Task: estimate the hybrid DFT (HSE06) result for interstitial H near the interfaces of Hf0.5Zr0.5O2 on an interfacial SiO2 layer on Si(001) (0.7 Å into the amorphous SiO2 from interface 2, the first interface of SiO2 with Hf0.5Zr0.5O2, bonded to 1 O at charge +1, bonded to 1 Hf + 1 Zr at charge -1) (remark: one site in one model; the H stays a proton, with its electrons on the stack's own atoms; this method missed its lab check).
Answer: isotropic Hf-177 hyperfine coupling constant of the atom with the largest spin density, charge state 0 255.3 MHz

Q: What does DFT (PBEsol) give for P42/nmc-phase Hf0.5Zr0.5O2 whose cation sites are 18.8% Ho and whose O sites are 4.69% vacant, the vacancies compensating the dopant (zero stress, one Hf13Zr13Ho6O61 special quasirandom structure (SQS)) (remark: the same calculation in r2SCAN+rVV10 missed its lab check; the tetragonal cell is distorted, and is tetragonal only on average; nearer to cubic than to tetragonal)?
A: The tr(ε^S)/3 (static, relative) is 31.2, the smallest principal static relative permittivity, strain-clamped is 27.8, the ε_2^S (static, ε_1^S ≤ ε_2^S ≤ ε_3^S, principal values) is 28.3 and the ε_max^S (static, largest principal value) is 37.4.

Task: estimate the LAK ΔSCF on r2SCAN geometries result for an O atom (bonded to 1 Ti at 1.99 Å and 2 Hf at 2.00 to 2.21 Å; 3.2 Å from the defect's centre; 1.9 Å into the monoclinic HfO2(001) from the electrode's outer plane) at C on O's site (1.5 Å outside the electrode's outer plane) in a stack of m-HfO2(001) between two Ti3AlC(001) contacts (remark: atoms' shifts narrowly missed their lab check; one small model of the interface; atoms move off their sites; the stack's own moments are left out; the oxide's binding energies are probably too high).
Answer: O 1s CEBE (zero at E_F, scale calibrated to one measured line) 530.56 eV

Task: estimate the HSE06-D3(BJ) on r2SCAN+rVV10 geometries result for a bilayer of boron phosphide on MoSSe (S-Mo-Se from the bottom) in AbA Cb stacking (stacking sequence read from the bottom up, capital letters denote anions, lattice-matched by strain) (remark: not checked against measurements; sensitive to the layer spacing, which this method didn't relax).
Answer: energy referenced to the AbA Ba stacking configuration -31.82 meV per unit cell

Q: What does rev-vdW-DF2 give for the band of the rock of CH3 bonded to Si (the highest in wavenumber of 3 such; 3 modes per cell) at the reacting site before the step O-SiMe3* + SiH2(NEt2)2 → O-SiH2(NEt2)* + SiMe3(NEt2) (earlier: SiMe3(NMe2) binds at O-H and loses NMe2 as HNMe2) on α-cristobalite SiO2(101) surface with 4.9 single silanol groups per nm² (slab model with a cell area of 1.6 nm²) (remark: such values missed their lab check in r2SCAN+rVV10)?
A: The intensity-weighted band center in the harmonic approximation is 841 cm^-1.

Task: estimate the r2SCAN on r2SCAN+rVV10 geometries result for a surface N atom (bonded to 2 Si, and to N of the adsorbate; 0.3 Å below the adsorbate-free surface's top heavy atom) beside intact adsorbed N2O on pristine β-Si3N4(0001) (adsorption density 0.67 nm⁻²) (remark: the surface is metastable, as it has a lower form).
Answer: Q_Bader of N (ground state) -1.35 e and q_Bader(N) with the core hole (hole charge included) -1.14 e

Q: What does r2SCAN+rVV10 give for one NH3 molecule in amorphous TiSi2O6 network (at one cell's bottleneck, in a ring of 1 Ti, 7 Si and 8 O atoms, centred 1.71 Å from the nearest atom of the undisturbed glass, closest contact H to O 1.98 Å) (remark: not checked against measurements; a learned potential made the glass; a lower path may be missing)?
A: The permeation barrier (highest point on the lowest-barrier path through the glass, relative to the free gas) is 0.66 eV, the diffusion barrier (highest point on the lowest-barrier path through the glass, relative to the lowest-energy site) is 2.33 eV and the ZPE-corrected minus uncorrected permeation barrier is 0.12 eV.

Task: estimate the HSE06 on r2SCAN geometries result for an O atom (bonded to 2 In, 1 Ga and 1 Zn; to 1 In, 2 Ga and 1 Zn without the defect; 1.47 Å from the defect) at an O vacancy (charge +2; the missing O was bonded to 2 In, 1 Ga and 1 Zn; nearest metals In at 1.9 Å, Ga at 2.0 Å, In at 2.6 Å, In at 2.9 Å and Zn at 3.2 Å) in amorphous mixed oxide of indium, gallium and zinc in the atomic proportions 3:1:2 (remark: such values missed their lab check; a learned potential made the glass; includes a lasting rearrangement of the glass).
Answer: C_Q(¹⁷O) 1.76 MHz

Task: estimate the RPBE on r2SCAN geometries result for K migration by the vacancy mechanism in TaC (Fm-3m) (on Ta's site, paired with a vacancy of Ta) (remark: the same calculation in r2SCAN missed its lab check).
Answer: Q at fixed vacancy concentration 5.18 eV

Q: What does ωB97M-V//ωB97X-D3(BJ) give for the gas-phase dissociation AsMe2(tBu)⁺ → AsMe(tBu)⁺ + CH3 (remark: not checked against measurements)?
A: The E_diss at 0 K is 2.38 eV.

Task: estimate the DFT (r2SCAN) result for a Cd atom occupying an Al lattice site (CdAl) in ordered Sc0.125Al0.875N (Cm) (ordered alloy, Wyckoff position 2a, coordinated by 4 N at an average distance of 1.91 Å).
Answer: number of unpaired electrons in the 0 charge state 1, number of unpaired electrons in the -1 charge state 0.0 and on-site magnetic moment of Cd in the 0 charge state, integrated over the PAW sphere 0.04 μ_B

Q: What does RPBE on r2SCAN geometries give for vacancy-assisted Cu migration in Mo3Al (Pm-3n) (replacing molybdenum, with a molybdenum-site vacancy as its partner) (remark: not checked against measurements; an upper bound; activation energies built on it missed their lab check)?
A: The E_m along [010] is 2.98 eV, the upper bound on the migration barrier for three-dimensional diffusion is 3.14 eV and the E_saddle,max (solute hops) − E_min (solute–vacancy pair) is 1.66 eV.

Task: estimate the DFT (r2SCAN) result for Mg_Si at the (112)[1-10] symmetric tilt grain boundary in C11b WSi2 (on an Si site in the boundary plane, one solute per 0.82 nm²) (remark: not checked against measurements; the solute relaxes over 1 Å off that site).
Answer: impurity segregation energy with respect to a substitutional lattice site in bulk WSi2 (negative if bound) -0.54 eV

Task: estimate the ωB97X-D3(BJ) result for the gas-phase ligand exchange AlH(CH3)2 + (CH3)3CNH2 → AlH((CH3)3CNH)(CH3) + CH4.
Answer: entropy of activation at 298 K and 1 bar (singlet pathway, from separated reactants) -183.9 J/(mol K) and zero-point energy correction to the activation enthalpy from separated reactants (singlet pathway) -3.1 kJ/mol

Q: What does DFT (r2SCAN) give for VN (Fm-3m) (stretched along [110], otherwise unconstrained) (remark: in r2SCAN the structure is unstable, or nearly so, even before it's strained)?
A: The true tensile stress at 45% strain is 56.7 GPa and the true tensile stress at 47.5% strain is 55.9 GPa.

Q: What does PBEsol on HSE06 geometries give for the Mg–In complex (MgGa–InGa) in monoclinic Ga2O3 (charge +1, spin 1, on the Ga site with 6 O at a mean 2.00 Å and the Ga site with 6 O at a mean 2.00 Å, about C1 symmetry, nucleus: O with 2 Ga at 1.92 to 2.12 Å and 1 Mg at 2.15 Å, with the most spin)?
A: The ¹⁷O hyperfine coupling (A_xx + A_yy + A_zz)/3 is -11.0 MHz, the anisotropic ¹⁷O hyperfine coupling constant b (A∥ = a + 2b) is -40.7 MHz, the ¹⁷O NQCC is -6.99 MHz and the N↑ − N↓ in the atom's Voronoi cell is 0.562 electrons.